DFT results

a-HfO₂ surface, no adsorbates, reaction Hf* + TiCl4(g) → [1 Ti in Hf's place]* + HfCl4(g) at a top Hf atom (originally bonded to 5 O), surface area of 1.19 nm² per cell; RPBE//r2SCAN+rVV10 (remark: not checked against measurements; one patch of a glass that a learned potential made); reaction energy of the conversion: 0.07 eV